A free-standing 0.79 nm diameter [100] nanowire of Al3Ti [I4/mmm] (D022 structure, 12 atoms per repeat, as Al9Ti3) was studied in DFT-r2SCAN (remark: magnetic here, unlike the bulk, perhaps spuriously), where its mean change in bond length on relaxing from the ideal cut equals -2.0 % and its largest distance between nuclei across the wire equals 6.3 Å.